When Na$_{2}$O$_{5}$Si$_{2}$ (space group P2$_{1}$/c) is calculated with r2SCAN meta-GGA, the effective hole mass along a direction tilted 5° from the c axis is 6.8 m0, the hole mass along the b-axis is 9.1 m0 and the hole mass 5° off the bc-plane normal is 48 m0.
We ran r²SCAN+rVV10 on As$_{2}$CaK$_{2}$Mg (space group P$\bar{4}$m2) and found that its hole eff. mass (ab plane) is 1.9 m0 and its m$_{h}$* along c is 20 m0.